Simulation summary

At the PBEsol on HSE06 geometries level, Y on Zr's site next to a vacancy of O in monoclinic ZrO2 in P21/c (charge 0, spin 1/2, on the O site with 3 Zr at a mean 2.09 Å, about C1 symmetry, nucleus: Zr with 6 O at 2.04 to 2.26 Å, with the most spin) (remark: not checked against measurements) shows an e²qQ/h (⁹¹Zr) of -49.9 MHz.